Simulation summary

Formula & Functional & Remark & E$_{ads}$ (vs. isolated atom, negative = bound) [eV] \\
\hline
Cu self-adatom on Cu(100) in the presence of 0.25 ML Cl & RPBE & the same calculation in r2SCAN+rVV10 missed its lab check on metal adatoms; the added element's arrangement is assumed & -2.651 \\
single copper adatom on Ru(0001) whose surface layer is a quarter Pt & DFT (PBEsol) & the same calculation in r2SCAN+rVV10 missed its lab check on metal adatoms; the added element's arrangement is assumed & -3.527 \\
F monomer on Mo(110) & DFT (PBEsol) & not checked against measurements & -5.332 \\